Calculated properties

According to r2SCAN+D4, the (120) surface of SiB2C4SOClF27 in P1 has an E_surf of 0.06 J/m^2. According to r2SCAN+rVV10, AlH2SBr3 in Pmn21 has a net spin moment of 0.00 μB/atom.